formula  symmetry  case  expt.  method  result
α-NaS  -  +0.8% (0001) biaxial strain  -  GGA-PBEsol  hole mass (harmonic mean over directions) 1.050 m_e
Hg$_{4}$Te$_{3}$Se  P$\bar{4}$3m, cubic  ε_[110] = +1.6%, uniaxial  -  DFT-LDA  energy relative to the unstrained cell 0.929 meV/atom; uniaxial stress, positive in tension 0.628 GPa
K2TiMoO6  P4/mmm  on the lattice of K2ZrMoO6  -  r²SCAN  mean distance to the nearest neighbour 2.139 Å; mean distance from the Ti site to its 6 nearest neighbours 2.076 Å
VFeNiSi  I-4m2  at 12 GPa  -  GGA-PBE  density of states within about 0.4 eV of the Fermi level 0.996 states/eV per atom; largest spin moment on one atom 0.973 μB
Ge3Si5  Cm  +0.75% uniaxial strain along [100]  -  Tersoff (force field)  energy relative to the unstrained cell 0.572 meV/atom; uniaxial stress, positive in tension 1.169 GPa
ZnTe  P6$_{2}$22, hexagonal  -  ZnTe (F-43m): shear modulus 23 GPa (polycrystal, 298 K), Young's modulus 60 GPa (polycrystal, 298 K), Poisson's ratio 0.3, longitudinal speed of sound 3.8 km/s (298 K); ZnTe (sphalerite, F-43m): Debye temperature 226 K (0 K)  GGA-PBE  shear modulus (Hill average) 25.64 GPa; Young's modulus (Hill average) 65.30 GPa; Poisson's ratio (Hill average) 0.273; longitudinal speed of sound in a polycrystal 3.697 km/s; transverse speed of sound in a polycrystal 2.064 km/s; elastic Debye temperature 229.1 K
anatase TiO$_{2}$  -  ε_[001] = +1.2%, uniaxial  -  PET-MAD-S 1.6 (machine-learned potential)  energy relative to the unstrained cell 0.539 meV/atom; uniaxial stress, positive in tension 1.304 GPa
SbB$_{5}$P$_{6}$  Amm2, orthorhombic  -  -  DFT-LDA  density of states within about 0.4 eV of the Fermi level 0.281 states/eV per atom
ZrSi5N8  I-4  -  -  GGA-PBEsol  formation energy -1.12 eV/atom
ScLaBiFeO$_{6}$  R3, rhombohedral  -  -  GGA-PBEsol  volume 12.8 Å³/atom
CdLaYO$_{4}$  I4mm, tetragonal  -  -  SevenNet-0 (machine-learned potential)  lowest optical phonon at the zone centre (negative if imaginary) -159.8 cm⁻¹
KBa4Sb3O  I4/mcm  -2.25% biaxial strain in the (010) plane, other dimensions held  -  r²SCAN  energy relative to the unstrained cell 8.077 meV/atom; mean in-plane stress, positive in tension -1.659 GPa
Al$_{2}$S$_{3}$  P$\bar{3}$m1, trigonal  with the lattice vectors of Al$_{2}$Se$_{3}$  unstrained Al2S3 (wurtzite): band gap 4.1 eV (298 K)  LAK  calculated band gap 1.52 eV
Cd$_{2}$HgZn$_{3}$Te$_{6}$  P3m1, trigonal  P3m1 ordered phase, 40% dissimilar pairs  -  Stillinger-Weber (force field)  volume 31.0 Å³/atom
SnGeO$_{4}$  Cmmm, orthorhombic  +2% (001) biaxial strain  -  GGA-PBEsol  energy relative to the unstrained cell 8.316 meV/atom; mean in-plane stress, positive in tension 6.194 GPa
Mn$_{4}$H$_{5}$  P$\bar{4}$2m, tetragonal  -  -  PET-OMat-S (machine-learned potential)  volume 7.6 Å³/atom